{"formula": "Ga6AlN7", "sg": "Cm, monoclinic", "case": "neutral nitrogen vacancy (site 3 of 7), 28-site supercell, all Δμ = 0 relative to the elemental phases", "xc": "PBEsol", "defect formation energy [eV]": 4.1}
{"formula": "ScHf2TaC4", "sg": "P2/m", "case": "neutral Hf vacancy (site 1 of 2), 32-atom cell, from the pure elements", "xc": "HSE06", "remark": "doubtful: it includes the strain energy of another functional's geometry", "defect formation energy [eV]": 10.1}